c-In2O3, Co_In center, S6 In site, +1 charge, spin-polarized with 1 unpaired electron(s) by PBEsol (remark: sensitive to a small gap between the defect's levels) -> smallest eigenvalue of the on-site force-constant matrix of Co 17.9 eV/Å², on-site force constant of Co along the intermediate principal axis 24.9 eV/Å², on-site spring constant k_max of cobalt in the direction of greatest stiffness 24.9 eV/Å²
2H-AlN, Co_i center, defect charge +1, spin magnetic moment 2 μB by HSE06 -> smallest eigenvalue of the on-site force-constant matrix of Co 9.9 eV/Å², on-site force constant of Co along the intermediate principal axis 20.3 eV/Å², on-site spring constant k_max of cobalt in the direction of greatest stiffness 20.3 eV/Å²